Q: What does PBE give for Ge_Sb (site 4 of 4) in ordered Ba₀.₅Ca₀.₅Sb₂ [Pm] (1 in 16)?
A: The unit cell dimension a is 4.799 angstrom, the length of lattice vector b is 4.368 angstrom, the length of lattice vector c is 9.475 angstrom, the average nearest-neighbor distance at the 2-coordinate dopant site is 2.825 angstrom and the ΔV/V (per-atom volumes) is -0.961 %.